Within DD-PBE0 on HSE06 geometries, the (V(O)–Si(Zr)) defect complex in monoclinic ZrO₂ (charge -1, spin 1/2, on the O site with 3 Zr at a mean 2.09 Å, about C1 symmetry, nucleus: Zr with 6 O at 2.03 to 2.31 Å and 1 Si at 2.77 Å, 2.77 Å from the atom with the most spin) is found to have a CQ(⁹¹Zr) of -31.9 MHz and a spin-up minus spin-down electron count in the atom's Voronoi cell of 0.183 electrons.

Within PBE0-D3(BJ)//ωB97X-D3(BJ), the gas-phase dissociative electron attachment e⁻ + Fe(iPr-amd)2 → Fe(iPr-amd) + iPr-amd⁻ (iPr-amd: N,N'-diisopropylacetamidinato) (remark: not checked against measurements; a ground state's spin is unsure) is found to have a thermochemical threshold Eth(0 K) of 2.43 eV.

Within ωB97M-V/SMD//B3LYP-D4, Sn–N bond cleavage in SnF₃-NHSn(OH)₃ (a cluster model of an oxidized tin nitride surface) by OH⁻ in aqueous solution (3 additional explicit water molecules, 1 M etchant, hydrolysis) (remark: this method missed its lab check; rough, as its top isn't a saddle; the metal has fewer neighbors than in many solids, so may react far more easily than its film; the metal may hold too few waters; ωB97M-V's barriers on metals are below measured ones; forms with a further bridge, which can be much lower, were left out) is found to have a Gibbs energy of activation at 25 °C taken as the largest increase from the reactants or any preceding minimum of 91.6 kJ/mol and a log10 of the per-bond transition state theory rate in s⁻¹ at 25 °C in 1 M etchant of -3.3.

Within TASK, O interstitial (O_i) near the interface, m-ZrO₂(001) on a-SiO₂ (2.4 Å into the monoclinic ZrO2 from interface 1, bonded to 1 O at charge +2, bonded to 1 Si + 1 Zr at charge -2) (remark: one site in one model; shallow levels aren't counted; includes a wider rearrangement of the stack; the defect moves or rebonds away from this site; its depth differs with its charge) is found to have a lowest-formation-energy charge state at the VBM of monoclinic ZrO₂ of 2 e and a defect charge state favoured when the Fermi level sits at the conduction-band minimum of m-ZrO₂ of -2 e.

A C atom (in C4H10AlO; bonded to 3 H and C; one of 2 alike) of the adsorbed product of the step O-H* + AlMe2(OiPr) → O-AlMe(OiPr)* + CH4 on HfO₂ (amorphous, 6.7 surface OH per nm²) (0.84 nm⁻² coverage) was studied in PBEsol ΔSCF on r2SCAN+rVV10 geometries (remark: not checked against measurements; one small patch, and a learned potential made the glass; the product may have lower forms), where its carbon 1s core-electron binding energy shift (ΔCEBE) relative to C bonded to 3 H and one C in gaseous (CH3)2AlOCH(CH3)2 equals -0.68 eV.

The reaction Y-O + NH3 → Y-NH2 + H-O of one molecule with one Y-O bond in amorphous Y2Si2O7 (at one 2.3 Å bond picked as typical, with the attacked Y bonded to 7 O, and the leaving O to 4 Y at angles of 98°, 105° and 125° to the bond) was studied in PBE0-D3(BJ) on r2SCAN+rVV10 geometries (remark: a learned potential made the glass; the attacked bond doesn't fully break), where its calculated Eg(Γ) at the transition state equals 6.33 eV and its calculated Γ-point band gap of the product supercell equals 5.82 eV.

Within GGA-PBEsol, the band of the O-H stretch of weakly hydrogen-bonded OH bonded to Si (one mode per cell) at the reacting site after the step O-H* + O-Hf(NEtMe)3* → (O)2Hf(NEtMe)2* + HNEtMe (earlier: Hf(NEtMe)4 binds at O-H and loses NEtMe as HNEtMe) on a-SiO₂ terminated by OH at an areal density of 4.1 nm⁻² (cell area 1.5 nm²) (remark: not checked against measurements; one small patch, and a learned potential made the glass; the product may have lower forms; rough, from few k-points) is found to have an in-plane infrared intensity Ix + Iy per cell of 340 km/mol.

the In_Si defect 0.7 Å beneath the Si/Ti-terminated (210) surface of TiSi (in the b < c < a setting, In leaves the lattice site during relaxation) was studied in RPBE on rescaled rev-vdW-DF2 geometries (remark: the same calculation in rev-vdW-DF2 missed its lab check on pure metals), where its E_form(In_Si) with respect to InH₃(g) − 3/2 H₂(g) and solid Si equals -0.15 eV and its E_seg (vs. equivalent site 5.0 Å deep, negative when this site is preferred) equals -0.82 eV.

Within HSE, the P21/c monoclinic phase of Hf₀.₅Zr₀.₅O₂ with Ba dopants on 3.12% of cation sites and W co-dopants on 3.12% (0 GPa, Hf₁₅Zr₁₅BaWO₆₄ quasirandom supercell, single configuration) (remark: not checked against measurements) is found to have a direction-averaged optical permittivity of 4.44.

the aqueous cleavage of the Si-Ge bond of SiH(OH)2-GeH3 (a cluster model of SiGe) by water (helped by H3PO4) (3 further explicit waters, etchant at 1 mol/L, associative path) was studied in r2SCAN-D4/SMD//B3LYP-D4 (remark: this method missed its lab check; ωB97M-V's barriers for Ge and SiGe are far above those from measured etch rates), where its Gibbs energy of activation at 25 °C taken as the largest increase from the reactants or any preceding minimum equals 76.4 kJ/mol and its log10 of the per-bond transition state theory rate in s⁻¹ at 25 °C in 1 M etchant equals -0.6.

Within G0W0@ωB97X-D3(BJ)//ωB97X-D3(BJ), gaseous BiPh3 (name: triphenylbismuth) (remark: not checked against measurements) is found to have an electron binding energy of occupied level 2, numbered downward from the highest with degenerate levels taken together of 9.0 eV, an electron binding energy of occupied level 3, numbered downward from the highest with degenerate levels taken together of 9.2 eV, an electron binding energy of occupied level 4, numbered downward from the highest with degenerate levels taken together of 9.4 eV, an electron binding energy of occupied level 5, numbered downward from the highest with degenerate levels taken together of 10.0 eV, an electron binding energy of occupied level 6, numbered downward from the highest with degenerate levels taken together of 12.0 eV and an electron binding energy of occupied level 7, numbered downward from the highest with degenerate levels taken together of 12.5 eV.

the reaction Sc(MeCp)3* → Sc(cyclo[C(CH2)CHCHCHCH])(MeCp)2* + H* on Al/Sc-terminated Al3Sc(111) precovered with 2.5 CH3CH(CH2)CH3 per nm² (surface cell area 2.03 nm²) was studied in harmonic transition-state theory on optB88-vdW//rev-vdW-DF2 (remark: the same calculation in rev-vdW-DF2 missed its lab check on clean surfaces' barriers; the surface itself rearranges; the layer rearranges into a higher form than its reference, and a lower one may exist; any barrier to entering the layer is left out; may be too fast, as any rise to the separated fragments isn't counted), where its log10 of the unblocked reaction probability per gas-surface encounter at 300 °C (no blocking by the layer) equals -0.6.

the bond-breaking step IrCl₃* → IrCl₂* + chlorine adatom on iridium (111) with a preadsorbed C₂H₅ density of 4.8 nm⁻² (surface cell area 1.03 nm²) was studied in rev-vdW-DF2 (remark: the layer rearranges into a higher form than its reference, and a lower one may exist), where its iridium-chlorine distance in the activated complex (bond being broken) equals 2.74 angstrom, its absolute value of the transition-state imaginary frequency, frozen slab equals 68 cm⁻¹, its total net Bader charge of the adsorbed species in the TS geometry equals -0.68 e and its ZPE correction to the forward barrier equals -0.02 eV.

Li on Ga's site next to interstitial Li in beta-Ga2O3 [C2/m] (charge -1, on the Ga site with 6 O at 1.94 to 2.08 Å, atom: Li with 4 O at 1.80 to 1.99 Å, 1 Li at 2.16 Å and 1 Ga at 2.33 Å, part of the defect) was studied in HSE06 ΔSCF on r2SCAN geometries (remark: such values missed their lab check, which had only other elements), where its Li 1s XPS chemical shift vs. Li on the Ga site (q = -2) equals 0.54 eV.

the reaction CH3CH2I* → C2H5* + I* on Mo(110) precovered with 1.1 PhMe per nm² (1.75 nm² cell) was studied in r2SCAN+rVV10//rev-vdW-DF2 (remark: the same calculation in rev-vdW-DF2 missed its lab check on clean surfaces' barriers; any barrier to entering the layer is left out; further bonds break past the saddle), where its transition-state energy referenced to the vapor-phase reactant equals -1.30 eV.

the reaction Cu(iPr-amd)* → Cu(CH3CH(CH2)NC(CH3)NCH(CH3)CH3)* + H* on Al-terminated θ-CuAl2(001) precovered with 5.5 C2H5 per nm² (1.83 nm² cell, iPr-amd: N,N'-diisopropylacetamidinate) was studied in harmonic transition-state theory on RPBE//rev-vdW-DF2 (remark: the surface itself rearranges; the layer rearranges into a higher form than its reference, and a lower one may exist; may be too fast, as any rise to the separated fragments isn't counted), where its log10 of the unblocked reaction probability per gas-surface encounter at 300 °C (no blocking by the layer) equals -35.8.